Computed values

HSE06 predicts that Hᵢ[0] in GaZn₃O₄ [I4̄2m, no. 121] (32-atom cell) has a D(E) averaged from about 0.4 eV below to about 0.4 eV above EF of 0.079 states/eV per atom.
HSE12s gives Bi₂O₂Te [I4/mmm, no. 139] a D(E) averaged from about 0.4 eV below to about 0.4 eV above EF of 0.029 states/eV per atom.
rMS-RPBEl gives a neutral Au vacancy (9-fold site) in Ca3Au4Ge2 [C2/m] (36-atom cell) a D(E) averaged from about 0.4 eV below to about 0.4 eV above EF of 0.434 states/eV per atom.
HSE06 predicts that AuCu₄Co₃Ru [Imm2, no. 44] has a D(E) averaged from about 0.4 eV below to about 0.4 eV above EF of 0.339 states/eV per atom, a spin polarization P close to the Fermi level of -38.01 % and a maximum site-projected spin moment of 2.336 μB.
HSE12s predicts that Cu₄Sr₄Si₇Ge [Cm, no. 8] has a D(E) averaged from about 0.4 eV below to about 0.4 eV above EF of 0.279 states/eV per atom.
PBEsol predicts that V_Pd[0] in GaPd₂Mn [I4/mmm, no. 139] (32-atom cell) has a D(E) averaged from about 0.4 eV below to about 0.4 eV above EF of 0.438 states/eV per atom, a spin polarization P close to the Fermi level of -23.18 %, a total spin moment per cell of 32.02 μB and a maximum site-projected spin moment of 3.769 μB.
r2SCAN gives Ru₂Cl₅Br [Amm2, no. 38] a D(E) averaged from about 0.4 eV below to about 0.4 eV above EF of 0.695 states/eV per atom.
r²SCAN+SOC gives Nb₂BAs [P6₃/mmc, no. 194] a D(E) averaged from about 0.4 eV below to about 0.4 eV above EF of 0.281 states/eV per atom.
r2SCAN gives Ir₂VTe₆ [C2/m, no. 12] a D(E) averaged from about 0.4 eV below to about 0.4 eV above EF of 0.421 states/eV per atom, a spin polarization P close to the Fermi level of 14.72 % and a maximum site-projected spin moment of 2.088 μB.
BEEF-vdW predicts that Y3Ga2Ge2 [C2/m] has a D(E) averaged from about 0.4 eV below to about 0.4 eV above EF of 0.557 states/eV per atom.
r²SCAN+SOC gives Si_Sb (next to 4 Sb and 6 Zr) in Zr₃Sb₄ [I4/mmm, no. 139] (25% Si) a D(E) averaged from about 0.4 eV below to about 0.4 eV above EF of 0.494 states/eV per atom.
HSE06 gives Cd substituting for Sn (10-fold site) in Ti7Sn4 [C2/m] (1 in 12) a D(E) averaged from about 0.4 eV below to about 0.4 eV above EF of 0.603 states/eV per atom.
r²SCAN+D3(BJ) gives a neutral Hf vacancy (site 1 of 3) in Hf3S4Te2 [P3m1] (36-atom cell) (remark: doubtful: the cell, or its vacuum, may be too small for this result) a D(E) averaged from about 0.4 eV below to about 0.4 eV above EF of 0.154 states/eV per atom.
PBEsol predicts that Cr_Co in fluorite-type CoSi₂ (1 in 8) has a D(E) averaged from about 0.4 eV below to about 0.4 eV above EF of 0.373 states/eV per atom.
PBEsol predicts that V_In[0] in InPt₅ [C2/m, no. 12] (36-atom cell) has a D(E) averaged from about 0.4 eV below to about 0.4 eV above EF of 1.003 states/eV per atom.
PBEsol gives Li_Ti (6-fold site) in alpha-Ti₃C₂Si (5.56% Li) a D(E) averaged from about 0.4 eV below to about 0.4 eV above EF of 0.303 states/eV per atom.
mBEEF gives Sn₄TaS₇Se₃ [P3m1, no. 156] a D(E) averaged from about 0.4 eV below to about 0.4 eV above EF of 0.165 states/eV per atom.
rev-vdW-DF2 gives V_Hf[0] (site 2 of 4) in Hf₄SSe₃Te₄ [Pm, no. 6] (24-atom cell) (remark: doubtful: the cell, or its vacuum, may be too small for this result) a D(E) averaged from about 0.4 eV below to about 0.4 eV above EF of 0.353 states/eV per atom.
r2SCAN predicts that Hg₃Ca₅ [Fmmm, no. 69] has a D(E) averaged from about 0.4 eV below to about 0.4 eV above EF of 0.809 states/eV per atom.
r2SCAN gives V_Yb[0] in Zn₂YbAs₂ [P3̄m1, no. 164] (30-atom cell) (remark: doubtful) a D(E) averaged from about 0.4 eV below to about 0.4 eV above EF of 2.474 states/eV per atom.
MS-B86bl gives WZr₂Si₂ [P4/mbm, no. 127] a D(E) averaged from about 0.4 eV below to about 0.4 eV above EF of 0.365 states/eV per atom.
optB86b-vdW predicts that RhCaSiN [P4/nmm, no. 129] has a D(E) averaged from about 0.4 eV below to about 0.4 eV above EF of 0.183 states/eV per atom.
r²SCAN+SOC predicts that As_N in Nb₂CN [Cmc2₁, no. 36] (1 in 8) has a D(E) averaged from about 0.4 eV below to about 0.4 eV above EF of 0.518 states/eV per atom.
r²SCAN+D3(BJ) predicts that AgMg₂GeTe₄ [I4̄2m, no. 121] has a D(E) averaged from about 0.4 eV below to about 0.4 eV above EF of 0.304 states/eV per atom.
HSE06 predicts that Sn_Ge in Pd₄LaGe₂ [P4₂/mnm, no. 136] (1 in 8) has a D(E) averaged from about 0.4 eV below to about 0.4 eV above EF of 0.425 states/eV per atom.
AM05 gives BaZn2Bi2 [I4/mmm] a D(E) averaged from about 0.4 eV below to about 0.4 eV above EF of 0.255 states/eV per atom.
r2SCAN predicts that Au substituting for Pt (next to 11 Pt and 1 Ti) in TiPt8 [I4/mmm] (4.17% Au) has a D(E) averaged from about 0.4 eV below to about 0.4 eV above EF of 0.798 states/eV per atom.
HSE06 predicts that a neutral Ag vacancy in Ag2InNiF8 [P2/m] (24-atom cell) has a D(E) averaged from about 0.4 eV below to about 0.4 eV above EF of 0.098 states/eV per atom, a spin polarization P close to the Fermi level of 99.80 %, a total spin moment per cell of 1 μB and a maximum site-projected spin moment of 1.600 μB.
HSE06 gives a neutral Al vacancy in Hf2Ti2Al3 [Cmmm] (28-atom cell) a D(E) averaged from about 0.4 eV below to about 0.4 eV above EF of 0.462 states/eV per atom.
LDA (VWN) gives Al substituting for Fe (next to 8 Fe) in D03 Fe3Ga [Fm-3m] (1 in 24) a D(E) averaged from about 0.4 eV below to about 0.4 eV above EF of 1.152 states/eV per atom, a spin polarization P close to the Fermi level of -18.02 %, a total spin moment per cell of 40.91 μB and a maximum site-projected spin moment of 2.360 μB.
rVV10 predicts that Te_Zr in ZrSe₃ [P2₁/m, no. 11] (1 in 8) has a D(E) averaged from about 0.4 eV below to about 0.4 eV above EF of 0.154 states/eV per atom.
HSE06 predicts that CuZrGe [I4/mmm, no. 139] has a D(E) averaged from about 0.4 eV below to about 0.4 eV above EF of 0.246 states/eV per atom.